Simulation summary

Crystal & Space group & System & Theory & Remark & Result \\
\hline
HfN & Fm-3m & Bi diffusion via vacancies, substitutional on the N site, paired with V_N & PBEsol on r2SCAN geometries & not checked against measurements; activation energies built on it missed their lab check & migration barrier in all three dimensions 3.22 eV; E_saddle,max (solute hops) − E_min (solute–vacancy pair) 2.98 eV \\
Al8Mo3 & C2/m & interstitial Mo, cell with β = 101° & RPBE & the same calculation in r2SCAN missed its lab check on diffusion in compounds; its lowest form is Mo on Al's site plus Al interstitial; a lower path may exist & migration barrier along the a axis 0.85 eV; activation energy for diffusion along a (formation + migration), stoichiometric crystal at 300 °C 5.84 eV; transition-state energy for migration along the a axis, referenced to the unreconstructed defect 0.59 eV; b-axis migration barrier 0.76 eV; activation energy Q for diffusion ∥ b, defect formation energy plus migration barrier, stoichiometric compound at 300 °C 5.75 eV; E_TS for migration along [010], with the unreconstructed defect as the energy zero 0.51 eV \\